{"compound": "HfRu2Y", "space_group": "#225", "method": "r2SCAN meta-GGA", "unscreened plasma energy of free electrons [eV]": 6.07, "lowest plasmon [eV]": 11.71, "sunlight absorbed by an opaque piece [%]": 45, "daylight through a 10 nm film [%]": 30, "mean interband ε2 from 800 to 2500 nm": 14}
{"compound": "B2Fe5", "space_group": "#65", "method": "r2SCAN meta-GGA", "unscreened plasma energy of free electrons [eV]": 4.16, "least unscreened plasma energy over polarisations [eV]": 3.52, "lowest plasmon [eV]": 22.96, "sunlight absorbed by an opaque piece [%]": 41, "daylight through a 10 nm film [%]": 20, "width of hyperbolic range [eV]": 0.00}